First-principles data

| Formula | Space group | System | Method | Remark | Result | experiment |
|---|---|---|---|---|---|---|
| Ba2CuNiO4 | C2/m | -1% biaxial strain in the (001) plane | TASK | - | maximum atom-resolved spin moment 0.520 μ_B | - |
| WAlN3 | P21/m | - | rev-vdW-DF2 | - | calculated min. direct gap 2.127 eV | - |
| HfThBr8 | I-4m2 | - | PBEsol | - | formation energy per atom -1.7 eV atom⁻¹ | - |
| Be2Br3I | Cm | at the lattice parameters of Be2Cl3I | CAM-B3LYP | - | calculated min. direct gap 8.862 eV | - |
| vacancy-ordered double perovskite RuK2Br6 | - | - | PBEsol+SOC | - | mean density of states in a window of roughly ±0.2 eV centred on EF 0.566 states/eV per atom; maximum atom-resolved spin moment 1.345 μ_B; maximum absolute site-resolved orbital moment m_orb 0.235 μ_B | - |
| Ca3STe2 | I4/mmm | - | PBEsol | without LO-TO splitting | ω_max(Γ) 249 cm⁻¹ | - |
| Ga4NP2Sb | P3m1 | +2% uniaxial strain along [1-100], other dimensions held | MACE-MPA-0 (machine-learned potential) | without LO-TO splitting | ω_max(Γ) 484 cm⁻¹ | - |
| BaPt2Cd | R-3m | - | PBEsol | - | average volume per atom 25 Å3/atom | - |
| chalcopyrite AlAgS2 | I-42d | - | PBEsol+D3(BJ) | - | relative permittivity εr (electronic contribution, averaged over directions) 6.195; directionally averaged long-wavelength refractive index 2.489; signed birefringence (nε − nω) -0.076 | refractive index = 2.3 (chalcopyrite) |
| Al2AuPt2Ru | P-4m2 | at the lattice parameters of RuPt2CuAl2 | r2SCAN+SOC | - | calculated band gap 0.0 eV | - |
| Pt3P2 | P-4m2 | at the lattice parameters of Rh3P2 | HSEsol | - | calculated band gap 0.0 eV | - |
| InZnZrHf | I4/mmm | at a pressure of 5 GPa | rMS-RPBEl | - | average volume per atom 19 Å3/atom | - |